[DFT (r2SCAN)] amorphous InGaZnO4, O atom (bonded to 2 Ga and 1 Zn; 2.83 Å from the defect) at an O vacancy holding one H (charge -1; as H on metal; the missing O was bonded to 1 In and 3 Ga; nearest metals Ga at 2.0 Å, Ga at 2.2 Å, Ga at 2.5 Å, In at 2.5 Å and In at 2.9 Å) (remark: not checked against measurements; a learned potential made the glass; metals trap two of the electrons, and in HSE06 such forms are almost never as stable as charge +1; without the cell's charged background, about 0.2 eV higher per unit of positive charge; with the core hole its sign may differ): O 1s XPS binding energy shift (initial-state approximation) referenced to the mean of all O sites in the defect-free film = 0.15 eV, initial-state ΔBE(O 1s) vs. the same atom without the defect = 0.16 eV